Crystal & Space group & Functional & Result \\
\hline
intermetallic Ca$_2$YRh$_9$ & R$\bar{3}$m & r2SCAN & interband ε2 (0.5 eV) 132; interband ε2 (0.75 eV) 70; interband ε2 (1 eV) 56; interband ε2 (1.25 eV) 44; interband ε2 (1.5 eV) 36; interband ε2 (2 eV) 26 \\
Ti8MoSi2 & C2/m & r2SCAN & interband ε2 (3 eV) 19; interband ε2 (5 eV) 9.1 \\